Calculated properties

According to r2SCAN meta-GGA, an O atom (bonded to 2 In and 2 Zn; 3.07 Å from the defect) at an O vacancy holding one H (charge -1; as H on metal; the missing O was bonded to 5 Zn; nearest metals Zn at 1.8 Å, Zn at 1.9 Å, Zn at 2.1 Å, Zn at 2.2 Å and Zn at 2.3 Å) in amorphous In-Zn mixed oxide with a molar In-to-Zn ratio of 1:2 (remark: such values missed their lab check; a learned potential made the glass; it may ionize in a larger cell; metals trap two of the electrons, and in HSE06 such forms are almost never as stable as charge +1) has a C_Q(¹⁷O) of -2.42 MHz and an electric-field-gradient (EFG) asymmetry η of 0.82.